Computed values

When cubic BP (uniaxially strained by -2% along [110]) is calculated with CHGNet 0.3.0 (machine-learned potential), the strain energy Es is 0.895 meV per atom and the stress along the uniaxial loading direction (positive for tension) is -1.154 GPa.

We ran PW91 on BaCaO6Ti2 [P4mm, #99] (remark: without LO-TO splitting) and found that its ω_max(Γ) is 751 cm^-1.

We ran r2SCAN on WTiO4 [I-4m2] (-1.5% biaxial strain in the (001) plane) and found that its DOS near EF (about ±0.2 eV) is 0.264 states/eV per atom, its strain energy Es is 12.34 meV per atom and its ⟨σ∥⟩ (tension positive) is -12.15 GPa.

We ran r2SCAN on InN6Sc5 [P2/m, #10] and found that its calculated energy gap is 0.9 eV.